compound	system	functional	remark	defect charge q stable over the whole GaN bandgap [e]
an O vacancy near the interface of HfO2 on GaN(0001)	3.0 Å into the amorphous HfO2 from interface 1, the Ga face, (0001), of GaN against HfO2, at a site bonded to 3 Hf	TASK	one site in one model; shallow levels aren't counted; the defect moves or rebonds away from this site; a lower structure may be missing	2
a Ga dangling bond (backed by three N) with added H near the interface of Al2SiO5 on GaN(0001)	0.8 Å into the GaN from interface 1, the Ga face, (0001), of GaN against Al2SiO5	HISS	one site in one model; shallow levels aren't counted; a lower structure may be missing; a form with H as a separate proton is probably lower	0.00
C on N's site with added H near the interface of Al2O3 on GaN(0001)	6.1 Å into the GaN from interface 2, the N face, (000-1), of GaN against Al2O3	r²SCAN	one site in one model; shallow levels aren't counted	0.00
an N vacancy near the interface of pseudomorphic Al0.5Ga0.5N on GaN(0001)	1.5 Å into the Al0.5Ga0.5N from interface 2, the N face, (000-1), of GaN against Al0.5Ga0.5N, at a site bonded to 2 Al + 2 Ga	r²SCAN	one site in one model; shallow levels aren't counted	1